According to HISS+SOC, LiSrSb (space group P4/nmm) (remark: doubtful) has an electron effective mass of 0.50 m0.
At the r2SCAN+D4 level, TeSO4 (space group Ima2) shows a mean atomic volume of 14.7 Å³/atom.
According to DFT (PBEsol), ordered Mg0.5Hg0.5GeAs2 (space group I-4) (under uniaxial strain of +2.4% in the [001] direction, other dimensions fixed) has a calculated energy band gap of 0.00 eV.
According to DFT (PBEsol), Sr2SiSe5 (space group Cm) (remark: doubtful) has a static εr of 18.5.
At the DFT (PBEsol) level, ordered CdSe0.75Te0.25 (space group Cm) shows a formation energy per atom of -0.51 eV/atom.
At the DFT (PBEsol) level, NiPdF6 (space group R-3) (+0.75% shear deformation between [0001] and [11-20]) (remark: without LO-TO splitting) shows an ω_max(Γ) of 556 cm-1.
At the PET-MAD-S 1.6 (machine-learned potential) level, ZnPb2SSe2 (space group Imm2) shows a lowest zone-center optical phonon frequency (negative if imaginary) of -98.86 cm-1.
According to rev-vdW-DF2, Hf3S4Se2 (space group P3m1) has a direction-averaged hole mass mh (harmonic mean) of 0.320 m0.
According to BEEF-vdW, CdBe3S3Se (space group R3m) has a lowest zone-center optical phonon frequency (negative if imaginary) of 44.65 cm-1.
At the HSE06 hybrid DFT level, Ca2PtAuN (space group P4/mmm) shows a calculated energy band gap of 0.00 eV.
At the HSE06 hybrid DFT level, Zn2LaSb (space group P4/mmm) shows a lowest zone-center optical phonon frequency (negative if imaginary) of 26.52 cm-1.
At the DFT (PBEsol) level, ordered ZrNbSi0.25Ge0.75 (space group I4mm) shows an incompressibility of 158 GPa.